Simulation summary

Y-Rh-Al compound Y2Rh2Al in #71 by r2SCAN meta-GGA → bulk modulus (K) 112 GPa, modulus of elasticity in shear 34 GPa, tensile modulus 93 GPa